Calculated properties

r2SCAN run on tetragonal NbPt12Zn3 (space group P4/mmm) finished: N(E_F) = 0.70 per eV per atom
r2SCAN run on Mn3Fe (space group Immm) finished: N(E_F) = 0.76 per eV per atom
r2SCAN run on LaYIn4 (space group F-43m) finished: N(E_F) = 0.44 per eV per atom
r2SCAN run on Sc3Ir2Si4 (space group C2/m) finished: N(E_F) = 0.46 per eV per atom